DFT results

## AlIn (P4/mmm)
AM05 results
basal-plane resistivity scaling figure of merit (ρ0λ): 5.944 10⁻¹⁶ Ω m²
ρλ figure of merit for c-axis transport: 5.079 10⁻¹⁶ Ω m²

## intermetallic MgCd2Ag3 (P-3m1)
PBE results
basal-plane resistivity scaling figure of merit (ρ0λ): 10.06 10⁻¹⁶ Ω m²
ρλ figure of merit for c-axis transport: 10.37 10⁻¹⁶ Ω m²
ΔH_mix relative to MgAg (Pm-3m) and CdAg (Pm-3m): -10.33 meV per atom

## intermetallic Al3In (I4/mmm)
PBEsol results
basal-plane resistivity scaling figure of merit (ρ0λ): 5.348 10⁻¹⁶ Ω m²
ρλ figure of merit for c-axis transport: 5.085 10⁻¹⁶ Ω m²
ΔH_mix from the I4/mmm end members In and Al: 136.6 meV per atom